Simulation summary

Crystal, Symmetry, System, Method, Remark, Substitution energy [eV]
cubic SrPdAg₄, "F-43m, cubic", "Y-for-Sr substitution, substituted fraction x = 1/4", mBEEF, -, -0.98
wurtzite-kesterite Cu₂ZnSiS₄, -, "Ga-for-Si substitution, substituted fraction x = 1/4", HSE, doubtful: it includes the strain energy of another functional's geometry, 0.93
tetragonal Li₂BeSiTe₄, "I-4, tetragonal", "Mg-for-Be substitution, substituted fraction x = 1/4", HSE, doubtful: it includes the strain energy of another functional's geometry, -0.94
tetragonal Au₃Cu₂Ge, "P4/mmm, tetragonal", "As-for-Ge substitution, substituted fraction x = 1/4", r2SCAN-L, doubtful: it includes the strain energy of another functional's geometry, 0.16
hexagonal FePt₅, "P-62m, hexagonal", "Zn-for-Fe substitution, substituted fraction x = 1/6", r2SCAN+rVV10, -, -0.06
Mn2Cl2BrI, Cm, "Cu substituting for Mn (next to 3 Br and 3 Cl), 1 in 8", r2SCAN+rVV10, doubtful, 2.71
monoclinic Sc₆SiSe₃S₂, "C2/m, monoclinic", "Ti-for-Sc substitution (site 2 of 2), substituted fraction x = 1/18", HSE, doubtful: it includes the strain energy of another functional's geometry, 1.46
monoclinic YPdGe₂, "C2/m, monoclinic", "Au-for-Pd substitution, substituted fraction x = 1/8", HSE, "doubtful: the cells may differ in a second way, such as a distortion that only some of them made, so their differences needn't come from the stated change", 1.18
triclinic ordered CuIn₀.₇₅Al₀.₂₅Se₂, "P1, triclinic", "Zn-for-In substitution (site 1 of 3), substituted fraction x = 1/6", r²SCAN, -, 0.09
tetragonal MgIn₂Po₄, "I-4, tetragonal", "Cd-for-Mg substitution, substituted fraction x = 1/5", r2SCAN+SOC, doubtful: it includes the strain energy of another functional's geometry, 0.66
orthorhombic ordered Pb₃SnS₃.₅Se₀.₅, "Pmmm, orthorhombic", "In-for-Sn substitution, substituted fraction x = 1/4", HSE, doubtful: it includes the strain energy of another functional's geometry, 0.17
monoclinic Ge₅Si, "P2₁, monoclinic", "Sn-for-Ge substitution (site 2 of 5), substituted fraction x = 1/20", vdW-DF, doubtful: it includes the strain energy of another functional's geometry, 0.31
stannite Ag₂ZnSnS₄, -, "Pb-for-Ag substitution, substituted fraction x = 1/8", PBEsol+D3(BJ), doubtful: it includes the strain energy of another functional's geometry, 0.62
orthorhombic ordered Sc₀.₂₅In₀.₅Al₀.₂₅N, "Amm2, orthorhombic", "Mg-for-Sc substitution, substituted fraction x = 1/4", r2SCAN+D3(BJ), -, 3.74
rhombohedral YPd₄Al₃, "R-3m, rhombohedral", "Ge-for-Al substitution (7-fold site), substituted fraction x = 1/12", GGA-PBEsol, -, 0.48
monoclinic YAgS₂, "P2/m, monoclinic", "Cu-for-Ag substitution, substituted fraction x = 1/8", MACE-MPA-0 (machine-learned potential), -, 0.09
monoclinic Pt₄Ni₂GeSi₂, "Pm, monoclinic", "As-for-Si substitution (site 2 of 2), substituted fraction x = 1/8", HSE, -, 1.53
monoclinic Si₂CN₄, "Pc, monoclinic", "Fe-for-Si substitution, substituted fraction x = 1/8", r²SCAN, doubtful: two programs disagree under PBEsol, 4.90
orthorhombic ordered V₃W₀.₅Mo₀.₅, "Amm2, orthorhombic", "Fe-for-Mo substitution, substituted fraction x = 1/4", r²SCAN, -, 0.28
rhombohedral InGa₅P₆, "R3, rhombohedral", "Si-for-In substitution, substituted fraction x = 1/4", SOGGA, doubtful: it includes the strain energy of another functional's geometry, 0.68
Ti3Sn, Pm-3m, "Ge substituting for Sn, 1 in 8", LDA, doubtful: it includes the strain energy of another functional's geometry, -0.59
tetragonal Nb₃WMo₄, "P4/mmm, tetragonal", "Ti-for-W substitution, substituted fraction x = 1/4", GGA-PBEsol, doubtful, -0.24
monoclinic Tl₂Hg₃Se₄, "C2/c, monoclinic", "S-for-Se substitution (site 1 of 2), substituted fraction x = 1/16", LDA, doubtful: it includes the strain energy of another functional's geometry, -0.19
orthorhombic GeSe, -, "Te-for-Ge substitution, substituted fraction x = 1/16", r²SCAN, doubtful: it includes the strain energy of another functional's geometry, 1.36